DFT results

| crystal | space group | method | V/N [Å³/atom] |
|---|---|---|---|
| trigonal Zn₈MoMg | #164 | DFT-r2SCAN | 15 |